Calculated properties

With DFT (r2SCAN), we obtain for Nb2Ir2InSb(101) surface in I-42d, tetragonal (top layer half a plane of Ir, then NbSb) an outer atoms move out from slab middle (Ir) of -0.22 Å.
Calculations on CuTiF6(100) surface in P-1, triclinic (top layer half a plane of Cu, then F) with DFT (r2SCAN) yield an outer atoms move out from slab middle (Cu) of -1.41 Å.
Calculations on rock-salt AgF(311) surface in Fm-3m, cubic (top layer half a plane of Ag, then F) with DFT (r2SCAN) yield an outer atoms move out from slab middle (Ag) of -0.70 Å.
With r2SCAN+rVV10, we obtain for BaSb2F8(100) surface in C2/m, monoclinic (top layer F, then Sb) an outer atoms move out from slab middle (F) of 0.06 Å.
Calculations on ScPd2Sn2(010) surface in Pmmn, orthorhombic (top layer ScPd2Sn2, then ScPd2Sn2) with DFT (r2SCAN) yield an outer atoms move out from slab middle (Sc) of -0.11 Å and an outer atoms move out from slab middle (Sn) of 0.05 Å.
With DFT (r2SCAN), we obtain for Co8Ge(100) surface in I4/mmm, tetragonal (top layer half a plane of Co2Ge, then Co) an outer atoms move out from slab middle (Co) of -0.22 Å and an outer atoms move out from slab middle (Ge) of 0.00 Å.
Calculations on TlTbSe2(10-110) surface in R-3m, rhombohedral (top layer Se, then TlTb) with r2SCAN+rVV10 yield an outer atoms move out from slab middle (Se) of -0.08 Å.
With r2SCAN+rVV10, we obtain for cubic BaCl2(110) surface (top layer half a plane of BaCl2, then BaCl2) an outer atoms move out from slab middle (Ba) of -0.26 Å and an outer atoms move out from slab middle (Cl) of -0.01 Å.